Simulation summary

[PBE] ReZrSi (space group P31m): density of states within about 0.4 eV of the Fermi energy = 0.274 states/eV per atom
[PBE] Ti8C5 (space group R-3m), P atom occupying a C lattice site (site 3 of 3), 5% P: density of states within about 0.4 eV of the Fermi energy = 0.516 states/eV per atom
[WC] AlRh3 (space group P63/mmc): density of states within about 0.4 eV of the Fermi energy = 0.988 states/eV per atom
[PW91] beta-diniobium nitride, Ta atom occupying a Nb lattice site, 16.7% Ta: density of states within about 0.4 eV of the Fermi energy = 0.409 states/eV per atom
[PBEsol] MnScSi (space group P-62m), As atom occupying a Si lattice site (next to 3 Mn and 6 Sc), 16.7% As: density of states within about 0.4 eV of the Fermi energy = 0.614 states/eV per atom, spin polarization near the Fermi level = -25.50 %, total magnetization of the cell = 11.92 Bohr magnetons, maximum spin magnetic moment on a single atom = 2.142 Bohr magnetons
[r²SCAN] LiCa2Mg (space group Fm-3m): density of states within about 0.4 eV of the Fermi energy = 0.849 states/eV per atom
[PBE+D3] Mg3Li2As2S (space group P4/mmm), I atom occupying a S lattice site, 1 in 4: density of states within about 0.4 eV of the Fermi energy = 0.161 states/eV per atom
[PBEsol] Au2CaBaSi2 (space group Pmm2), neutral interstitial N atom, 24-atom cell: density of states within about 0.4 eV of the Fermi energy = 0.497 states/eV per atom
[SCAN] Sn2WHfSi4O16 (space group P-4m2): density of states within about 0.4 eV of the Fermi energy = 0.178 states/eV per atom
[PBE+D3(BJ)] WTaS3Se (space group P3m1), neutral missing Se atom, 24-atom cell (remark: doubtful): density of states within about 0.4 eV of the Fermi energy = 0.404 states/eV per atom
[optB88-vdW] Pt2AuAg (space group P2/m): density of states within about 0.4 eV of the Fermi energy = 0.527 states/eV per atom
[PBEsol] TiNb2MoN4 (space group P-3m1), neutral Mo vacancy, 32-atom cell: density of states within about 0.4 eV of the Fermi energy = 0.386 states/eV per atom
[TPSS] Si2GeSn (space group P3m1): density of states within about 0.4 eV of the Fermi energy = 0.075 states/eV per atom
[PBE] beta-nickel diarsenide, Mn atom occupying a Ni lattice site, 25% Mn: density of states within about 0.4 eV of the Fermi energy = 0.342 states/eV per atom
[PBEsol] AlAg2SrSb (space group I4mm), Ba atom occupying a Sr lattice site, 1 in 5: density of states within about 0.4 eV of the Fermi energy = 0.292 states/eV per atom
[r²SCAN] NbZr3Hf2N6 (space group P2/m), S atom occupying a N lattice site (next to 1 Hf, 1 Nb and 4 Zr), 1 in 12: density of states within about 0.4 eV of the Fermi energy = 0.295 states/eV per atom
[GFN1-xTB (tight binding)] SnGe7 (space group Pmm2), neutral Ge-on-Sn antisite, 32-atom cell: density of states within about 0.4 eV of the Fermi energy = 0.060 states/eV per atom
[AM05] CuSrOS (space group Pm): density of states within about 0.4 eV of the Fermi energy = 0.326 states/eV per atom
[AM05] SnInAg9Au (space group P4mm), neutral missing Ag atom (next to 8 Ag and 4 Au), 24-atom cell: density of states within about 0.4 eV of the Fermi energy = 0.306 states/eV per atom
[PBE] rhenium (Re) (space group P63/mmc), neutral vacancy (site 1 of 2), 36-atom cell: density of states within about 0.4 eV of the Fermi energy = 0.819 states/eV per atom
[PBE] ZnNiSe2 (space group R-3m), Ga atom occupying a Zn lattice site, under -1.6% of biaxial strain in the (0001) plane ({111} on the underlying cubic axes), 1 in 7: density of states within about 0.4 eV of the Fermi energy = 0.597 states/eV per atom
[PBEsol+D3(BJ)] Ga2In2PSb3 (space group Pmm2): density of states within about 0.4 eV of the Fermi energy = 0.072 states/eV per atom
[PBEsol+U] TiRu3O8 (space group R-3): density of states within about 0.4 eV of the Fermi energy = 0.663 states/eV per atom
[PBEsol] Al5Ti3 (space group Pmmm): density of states within about 0.4 eV of the Fermi energy = 0.601 states/eV per atom